Simulation summary

| Compound | Space group | Case | Method | Result |
|---|---|---|---|---|
| silicon | - | N interstitial defect, C2 geometry, q = -1 | r2SCAN | ⟨d(N–Si)⟩ (defect N, 2 neighbors, 64-site cell, 1 k-point) 1.645 Å; total spin magnetic moment 0 μB |
| alpha-quartz silica | P3221, #154 | N on the O site, C1 geometry, q = +1 | r2SCAN | average distance between the defect N atom and 2 neighboring Si atoms 1.789 Å; total spin magnetic moment 2 μB |